| Crystal | Space group | System | Method | Remark | Result |
|---|---|---|---|---|---|
| elementary step AlH(CH3)2* + * → AlH(CH3)* + CH3* on Al-terminated Al3Ta(110) | - | - | r²SCAN+rVV10//rev-vdW-DF2 | the same calculation in rev-vdW-DF2 missed its lab check | intrinsic activation energy of the surface step, from the adsorbed reactant 0.54 eV; transition-state energy referenced to the vapour-phase reactant -1.41 eV |
| aqueous-phase attack of the OH⁻ ion that cleaves the Si–N bond of Si(OH)3-NHSi(OH)3 (a cluster representing silicon nitride) | - | 3 added explicit waters, c(etchant) = 1 mol/L, along the associative path | LC-ωPBE-D3(BJ)/SMD//B3LYP-D4 | this method missed its lab check; ωB97M-V's Si-N barriers are far below those from measured etch rates | ΔG‡ at 25 °C (maximum rise in G from the reactants or any prior minimum) 46.2 kJ/mol; log10 of the pseudo-first-order Eyring rate constant per bond in s⁻¹ at 25 °C and 1 mol/L etchant 4.7 |
| near-interface Ga vacancy with added H in an amorphous HfO2/amorphous InGa3Zn2O8 stack | - | in the amorphous InGa3Zn2O8, 3.0 Å away from interface 1 | TASK | one site in one model; one charge is only metastable; the glass itself may hold the carrier; the passivant doesn't stay bonded at the defect; the defect moves or rebonds away from this site; includes a wider rearrangement of the stack; its depth differs with its charge; the same calculation in HSE06 missed its lab check | +3/+1 trap level above the valence band edge of amorphous InGa3Zn2O8 -0.30 eV |
| non-crystalline In-Zn oxide of metal composition In:Zn = 1:3 | - | O atom (of a hydroxyl; neighbours Zn at 1.96 Å (which has 4 O), Zn at 2.06 Å (4 O), In at 2.27 Å (6 O); H at 1.007 Å; 1.01 Å from the defect) at interstitial H (charge -1; as a hydroxyl; nearest metals In at 2.3 Å, Zn at 2.4 Å, Zn at 2.6 Å, In at 2.7 Å and Zn at 2.7 Å) | r²SCAN ΔSCF | a learned potential made the glass; it may ionize in a larger cell; metals trap two of the electrons, and in HSE06 such forms are almost never as stable as charge +1; without the cell's charged background, about 0.2 eV higher per unit of positive charge | core-electron binding energy shift ΔCEBE of O 1s from the O mean in the defect-free film 1.75 eV |
| the gas-phase reaction MoOF4 + Si(OH)(NH2)3 → MoO(OSi(NH2)3)F3 + HF | - | second reactant: a molecular model of a silanol on nitride; surface modeled: silicon nitride | r²SCAN-D4//ωB97X-D3(BJ) (ωB97X-V for some structures) | not checked against measurements; the new group bends back onto the metal, which a surface may not allow | ΔHr(T = 298 K) -38.3 kJ/mol |
| a-InGaZnO (In:Ga:Zn = 2:1:1) | - | H atom (neighbours In at 1.84 Å (which has 5 O), Zn at 1.86 Å (4 O), Zn at 1.87 Å (4 O); nearest O at 2.33 and 2.37 Å) at interstitial H (charge -1; as H on metal; nearest metals In at 1.8 Å, Zn at 1.9 Å, Zn at 1.9 Å, Zn at 2.3 Å and Ga at 3.2 Å) | HSE06 on r²SCAN geometries | such values missed their lab check, which had only other elements; a learned potential made the glass; usually not the lowest form at this charge | electric quadrupole coupling constant C_Q of the ²H nucleus 0.046 MHz; η (EFG) 0.69 |
| polar orthorhombic ZrO2 whose cation sites are 3.12% La and 3.12% Gd, with 1.56% of the O sites vacant to compensate | - | stress-free cell, one SQS of composition Zr30LaGdO63, uniform +P to -P reversal, polar ↔ spacer layers | r²SCAN+rVV10 | this method missed its lab check; real films switch at far lower fields | Ec,int from the path's maximum slope, forward direction 7.7 MV/cm; intrinsic Ec from the steepest slope of the path (backward) 6.6 MV/cm |
| RuAl (ruthenium monoaluminide) | Pm-3m, cubic | magnesium diffusion via vacancies, Ru-substitutional, in a pair with V_Ru, rich limits at Δμi = 0 or zero vacancy formation energy, whichever is reached first, without other compounds | RPBE on r²SCAN geometries | the same calculation in r2SCAN missed its lab check; an upper bound; diffusion in real samples may be far faster | Q with thermal equilibrium vacancies (Ru-rich limit) 3.56 eV; Q with thermal equilibrium vacancies (Al-rich limit) 2.29 eV |
| gas-phase reaction AlH(N(CH3)2)2 → Al(N(CH3)2)2 + H | - | - | rev-vdW-DF2//PBE0-D3(BJ) | not checked against measurements | ΔHr(T = 298 K) 353.9 kJ/mol |
| reaction of adsorbed cyclo[C(CHC)CH(O)CHCHCHCH] with adsorbed O to adsorbed cyclo[C(CHC)CH(O)CCHCHCH] and OH on Ru(10-15) | - | - | RPBE//rev-vdW-DF2 | not checked against measurements | reaction energy with each species adsorbed separately 1.17 eV |
| aqueous cleavage of the Si-H bond of Si(SiH3)(NH2)(OH)-H (a cluster model of silicon with nitrogen) by HF | - | 3 additional explicit water molecules, 1 M etchant, associative pathway, not the lowest path found | PBE0-D3(BJ)/SMD//B3LYP-D4 | this method missed its lab check | ΔG‡ at 25 °C (maximum rise in G from the reactants or any prior minimum) 95.4 kJ/mol |
| Al/Sc-terminated Al3Sc(111) with one Sc atom 0.2 Å below the surface replaced by N | - | optimized geometry has N off its nominal site | rev-vdW-DF2 | run without spin, though it may be magnetic; metastable, as a structure with a displaced host atom lies lower | vertical offset of N above the highest atoms of the clean substrate -1.27 angstrom; off-center displacement of N 1.97 angstrom; N–Al NN distance 1.98 angstrom; N–Sc NN distance 2.21 angstrom; N Bader charge -2.50 e; largest host-lattice atomic displacement u_max 0.17 angstrom |